DFT results

Task: estimate the PBE+D3(BJ) result for PtSeTe in P3m1, No. 156.
Answer: volume 22 Å³ per atom